Calculated properties

outdiffusion of oxygen at the Mo3Si(110) surface with Si termination, 1.5 O/nm², most stable site at 2.15–4.3 Å depth → most stable site at depth ≤ 2.15 Å / r2SCAN+rVV10 on rescaled rev-vdW-DF2 geometries (remark: not checked against measurements; not the effective barrier, as the route passes a lower minimum that would trap the atom) / energy of the saddle point relative to the starting site, without zero-point energy: 0.54 eV
O out-diffusion at the N-terminated ε-TaN(10-11) surface, O coverage 9.5 atoms/nm² (8 per cell), most weakly bound atom moving from its most stable subsurface site (depth ≤ 2.15 Å) to its most stable surface site, the rest staying adsorbed / r2SCAN+rVV10 on rescaled rev-vdW-DF2 geometries (remark: not checked against measurements; the layer reconstructs the surface, and other reconstructions may be lower; a whole plane shifted sideways, so it may depend on the slab's size; the highest saddle may be that of a move along the surface; the saddle leads to a state with a displaced host atom; not the effective barrier, as the route passes a lower minimum that would trap the atom) / energy of the saddle point relative to the starting site, without zero-point energy: 2.23 eV
H migration toward the Co/Si-terminated (110) face of CoSi2 from just beneath it, 1.2 H/nm², most stable site at 2.15–4.3 Å depth → most stable site at depth ≤ 2.15 Å / rev-vdW-DF2 (remark: not checked against measurements; not the effective barrier, as the route passes a lower minimum that would trap the atom) / energy of the saddle point relative to the starting site, without zero-point energy: 0.23 eV
F out-diffusion at the Rh(100) surface, F coverage 10.4 atoms/nm² (6 per cell), most weakly bound atom moving from its most stable subsurface site (depth ≤ 2.15 Å) to its most stable surface site, the rest staying adsorbed / rev-vdW-DF2 (remark: not checked against measurements; metastable, as a structure with another adatom moved lies lower; the saddle leads to a state with another adatom moved; not the effective barrier, as the route passes a lower minimum that would trap the atom) / energy of the saddle point relative to the starting site, without zero-point energy: 0.05 eV
H diffusion into the stepped Mo(321) surface, 10.8 H/nm² adlayer (6/cell), weakest-bound atom, subsurface ≤ 2.15 Å deep → 2.15–4.3 Å deep, most stable site of each range, rest on the surface / BEEF-vdW on rescaled rev-vdW-DF2 geometries (remark: not checked against measurements; not the effective barrier, as the route passes a lower minimum that would trap the atom) / energy of the saddle point relative to the starting site, without zero-point energy: 0.48 eV